Simulation summary

According to r2SCAN meta-GGA, the (100) surface of BaMnFeP2 (barium manganese iron phosphide) in I-4m2 (5.7-Å-thick slab) has a work function of 3.17 eV. According to r2SCAN meta-GGA, a neutral vacant cadmium site (site 4 of 5) in Cd5ZnTe6 (cadmium zinc telluride) in Pm (24-atom supercell, referenced to the pure elements) has a formation energy of 2.88 eV. At the r²SCAN+D3(BJ) level, a (001)-oriented CuZn2P2O8 surface in P-1 (18.4-Å-thick slab) shows a largest spin moment on one atom of 0.704 μB. At the r2SCAN meta-GGA level, an aluminum substitutional on silicon (site 2 of 4) in SnSi2 (tin silicide) in P2/m (sublattice concentration 1/16) shows a substitution energy of -0.11 eV. At the r2SCAN meta-GGA level, a silicon substitutional on phosphorus in CuGa3P2Se2 in P-4m2 (25% Si substitution) shows a theoretical widest gap near the Fermi level of 1.019 eV and a theoretical gap between filled and empty levels of 0.000 eV. According to r2SCAN meta-GGA, orthorhombic CuGeO3 (remark: not the ground state) has a largest spin moment on one atom of 0.687 μB. According to HSEsol, Hg2ZnSTe2 in I-4m2 has a theoretical smallest direct gap of 0.428 eV and a hole mass (harmonic mean over directions) of 0.102 m_e. According to r2SCAN meta-GGA, GeCr2VSe6 in R3 has a lattice constant a of 6.462 Å and a lattice constant c of 17.24 Å. According to r2SCAN meta-GGA, Mg2Sc3Zr intermetallic in P4/mmm has an elastic constant C33 of 71.69 GPa, an elastic constant C44 of 59.53 GPa, a Poisson's ratio (Hill average) of 0.243, a longitudinal speed of sound in a polycrystal of 5.671 km/s, a transverse speed of sound in a polycrystal of 3.305 km/s and an elastic Debye temperature of 380.1 K. According to OFR2, Co4Ag5Cu3 intermetallic in P3m1 (remark: doubtful: it includes the strain energy of another functional's geometry) has a formation energy of 0.22 eV per atom. According to r2SCAN meta-GGA, HfNb2Mo8 in C2/m has a lattice constant a of 16.36 Å, a lattice constant b of 3.197 Å, a lattice constant c of 7.160 Å and a β of the conventional cell of 105.3 °. At the r²SCAN+D3(BJ)-ATM level, a selenium substitutional on silicon in thortveitite (Sc2Si2O7) in C2/m (sublattice concentration 1/8) shows a substitution energy of 8.90 eV.